We ran PBEsol on HSE06 geometries on Be on Si's site next to Ge on Si's site in 4H-SiC in P63mc (4H polytype, charge -1, spin 1/2, on the hexagonal site of Si and the hexagonal site of Si, about C1 symmetry, nucleus: Be with 3 C at 1.83 to 1.84 Å, part of the defect, 2.23 Å from the atom with the most spin) and found that its isotropic ⁹Be HFCC a_iso is -0.17 MHz, its ⁹Be dipolar HFC constant A_dip (A∥ = A_iso + 2A_dip) is -1.10 MHz, its ⁹Be nuclear quadrupolar coupling constant C_Q is 1.41 MHz and its atomic spin population (Voronoi partitioning) is 0.049 electrons.
We ran HSE on a titanium-for-aluminum substitution adjacent to a beryllium-for-aluminum substitution (Ti_{Al}–Be_{Al}) in aluminum nitride (charge +1, spin 1/2, about Cs symmetry, nucleus: Be with 3 N at 1.70 to 1.78 Å, part of the defect, 2.56 Å from the atom with the most spin) and found that its isotropic ⁹Be HFCC a_iso is 1.80 MHz, its ⁹Be dipolar HFC constant A_dip (A∥ = A_iso + 2A_dip) is -0.65 MHz, its ⁹Be nuclear quadrupolar coupling constant C_Q is 1.95 MHz, its quadrupolar asymmetry parameter η_Q is 0.35, its atomic spin population (Voronoi partitioning) is 0.010 electrons and its s contribution to the site's PAW-sphere spin magnetisation is -0.001 electrons.